First-principles data

According to r2SCAN+rVV10, I41/amd TiO2(101) on Pnma K2SO4(010) has an interface separation energy of 0.730 J m⁻², a minimum distance across the interface d_min of 2.09 Å and an interfacial dipole of 1.29 eV. At the r2SCAN+rVV10 level, an indium(101) coating on tantalum carbide (001) shows a work of interfacial separation per unit area of 1.20 J m⁻², a metal–substrate work of adhesion W_a (not exceeding 2σ_metal) of 1.03 J m⁻², a contact angle θ of 0 deg and an interface distance d_int of 2.73 Å. According to r2SCAN+rVV10, I4/mmm Cs2HgO2(001) on Fm-3m Mg2Ge(110), fit 3 has an interface separation energy of 0.165 J m⁻², a minimum distance across the interface d_min of 4.02 Å and an interfacial dipole of -0.766 eV. At the r2SCAN+rVV10 level, cubic potassium magnesium fluoride (100) on hexagonal tungsten disulfide (0001) shows an interface separation energy of 0.355 J m⁻², a minimum distance across the interface d_min of 2.87 Å and an interfacial dipole of 0.0568 eV. According to r2SCAN+rVV10, columbite-type calcium metaniobate (100) on layered hexagonal MgMoN2(0001) has an interface separation energy of 3.29 J m⁻², a minimum distance across the interface d_min of 2.05 Å and an interfacial dipole of -3.73 eV. At the r2SCAN+rVV10 level, Fm-3m Ag(110) on Fddd Ag2SO4(011), fit 2 (remark: this method failed a lab check: work of separation) shows an interface separation energy of 1.40 J m⁻². According to r2SCAN+rVV10, tetragonal dicobalt boride (110) on β-BiF3(010) (remark: this method failed a lab check: work of separation) has an interface separation energy of 1.23 J m⁻². At the r2SCAN+rVV10 level, L-Mg2NF(001) on half-Heusler DyNiSb(100) shows an interface separation energy of 1.06 J m⁻², a minimum distance across the interface d_min of 1.95 Å and an interfacial dipole of -1.47 eV.